rhombohedral Zr3N2 (space group R-3c, No. 167), dilute Hf solute by r²SCAN => solution energy of Hf relative to its pure element -0.19 eV, Hf solution enthalpy at saturation 0.12 eV, ΔV per Hf atom -1.0 Å3